Simulation summary

| Crystal | Symmetry | Method | Stiffness coefficient c44 [GPa] | Stiffness coefficient c55 [GPa] | Stiffness coefficient c66 [GPa] |
|---|---|---|---|---|---|
| orthorhombic LaRu2AlC | Cmcm, no. 63 | r2SCAN | 41.5 | 79.1 | 57.3 |